DFT results

trigonal In2Te (P-3m1), (0001) surface, d_slab = 22.1 Å / DFT-HSE06 (remark: doubtful: it includes the strain energy of another functional's geometry) / E_surf: 0.24 J/m2
SrPd2In (Pmmn) / DFT-r2SCAN / computed band gap: 0.00 eV
monoclinic Al2InNAs2 (Cm), (010) surface, d_slab = 7.5 Å / DFT-PBEsol / E_surf: 0.55 J/m2
cubic SnZnCoRh (F-43m) / PBEsol+SOC / DOS near EF (about ±0.4 eV): 0.581 states/eV per atom / largest atomic spin magnetic moment: 0.203 μ_B / magnitude of the largest atomic orbital magnetic moment: 0.014 μ_B
rhombohedral Cs4AsI (R-3m), neutral vacant cesium site (Va_Cs) (next to 1 As), 24-atom supercell, elemental reference states / SOGGA / ΔEf: 0.94 eV
cubic PdRhY2 (Fm-3m), (110) surface, d_slab = 9.7 Å / DFT-PBEsol / work function Φ: 3.45 eV
orthorhombic Ag4CaP2 (Cmmm), neutral vacant phosphorus site (Va_P), 35-atom supercell / DFT-r2SCAN / DOS near EF (about ±0.4 eV): 0.228 states/eV per atom
hexagonal NiCo2Ir (P-6m2), (11-20) surface, d_slab = 7.8 Å / DFT-HSE06 / magnetic moment: 1.42 μB per atom
tetragonal ordered Cd0.5Zn0.5O (I-42d), copper dopant on a zinc site (Cu_Zn), substitution level 1/8 / DFT-r2SCAN / unit cell dimension a: 4.834 Å / unit cell dimension c: 9.454 Å / average distance from the dopant site to its 4 nearest neighbors: 1.963 Å / per-atom volume change ΔV/V0: -0.114 %
monoclinic Al3B3P4As2 (Cm) / DFT-HSE06 / computed widest DOS gap near the Fermi level EF: 1.221 eV / computed electronic gap between occupied and empty levels: 1.221 eV
tetragonal Pd5NiTi2 (I4/mmm) / DFT-r2SCAN / calculated density: 9.965 g/cm3 / mean nearest-neighbour distance: 2.720 Å / unit cell dimension a: 5.466 Å / unit cell dimension c: 7.659 Å / mean bond length at the Pd site for 12-fold coordination: 2.725 Å / mean bond length at the Ni site for 12-fold coordination: 2.725 Å
orthorhombic dicobalt silicide (Co2Si) (Pnma), copper dopant on a silicon site (Cu_Si), substitution level 1/8 / DFT-r2SCAN / energy of substitution: 2.33 eV
orthorhombic ordered In0.375Ga0.625P0.875As0.125 (Pmm2), lead dopant on a gallium site (Pb_Ga) (site 4 of 5), substitution level 1/10 / DFT-PBEsol (remark: doubtful) / energy of substitution: 1.78 eV
SnTi2Hf2S10, chlorine dopant on a sulfur site (Cl_S) (next to 1 Sn and 2 Ti) in a sheet, substitution level 1/30 / DFT-HSE06 / energy of substitution: -0.64 eV
triclinic Zn10Ni2Sc (P-1), silver dopant on a nickel site (Ag_Ni), substitution level 1/4 / MACE-MPA-0 (machine-learned potential) / energy of substitution: 0.75 eV
hexagonal Ru5Si3 (P63/mcm), neutral ruthenium-on-silicon antisite defect (Ru_Si), 32-atom supercell / DFT-HSE06 / DOS near EF (about ±0.4 eV): 0.474 states/eV per atom
Zr3RhNi2Ga3 (P-62m), (10-10) surface, 17.9 Å film / vdW-DF2 / work function Φ: 4.25 eV
monoclinic Al3P2As (P21) / DD-RSH-CAM / computed widest DOS gap near the Fermi level EF: 2.683 eV / computed electronic gap between occupied and empty levels: 2.683 eV
hexagonal V3Ti7Si6 (P-62m) / DFT-r2SCAN / unit cell dimension a: 7.375 Å / unit cell dimension c: 5.057 Å
BaSiSe3 (C2/m), (001) surface, 21.3 Å film / DFT-r2SCAN / E_vac − E_CBM: 2.47 eV
orthorhombic In9Au3SrBa2 (Fmm2) / DFT-HSE06 / DOS near EF (about ±0.4 eV): 0.360 states/eV per atom
orthorhombic barium titanium oxide (BaTiO3) (Amm2), iridium dopant on a titanium site (Ir_Ti), substitution level 1/6 / DFT (LDA) (remark: doubtful: it includes the strain energy of another functional's geometry) / energy of substitution: 7.34 eV
tetragonal HgLiCsSe2 (I-4m2), cobalt dopant on a lithium site (Co_Li), substitution level 1/5 / DFT (LDA) (remark: doubtful: the moment doesn't fit the electron count, so bands are partly filled on this k-mesh) / total magnetization of the cell: 2.531 μ_B / largest atomic spin magnetic moment: 2.006 μ_B
hexagonal In3NiRh2Mg3 (P-62m) / DFT (LDA) / DOS near EF (about ±0.4 eV): 0.465 states/eV per atom